Simulation summary

DFT (r2SCAN) run on KCaSb (P63/mmc) finished: CBM effective mass = 0.44 m_e
DFT-PBEsol run on YAgS2 (No. 113) finished: CBM effective mass = 0.46 m_e
LDA+U run on Ag3VS3Se (No. 160) finished: CBM effective mass = 2.23 m_e
vdW-DF3-opt2 run on ZnGaAlSeS2Te (P1) (remark: doubtful) finished: CBM effective mass = 0.19 m_e
DFT (r2SCAN) run on SrZn2O3 (Immm) finished: CBM effective mass = 0.30 m_e
r2SCAN+D3(BJ) run on Si3GeS4Se4 (P1) finished: CBM effective mass = 0.91 m_e
HISS run on Mg2HgZnS4 (No. 156) finished: CBM effective mass = 0.23 m_e
mTASK run on AgZnAsSe4 (No. 82) (remark: doubtful) finished: CBM effective mass = 0.52 m_e
rMS-RPBEl run on CuAgZnSiSTe3 (No. 1) (remark: doubtful) finished: CBM effective mass = 0.10 m_e
DFT (r2SCAN) run on ZnIn2Cl4 (No. 12) finished: CBM effective mass = 0.66 m_e
DFT (r2SCAN) run on AuScS2 (No. 166) (remark: doubtful) finished: CBM effective mass = 0.42 m_e
DFT-PBEsol run on Ca2PtO4 (No. 65) finished: CBM effective mass = 1.21 m_e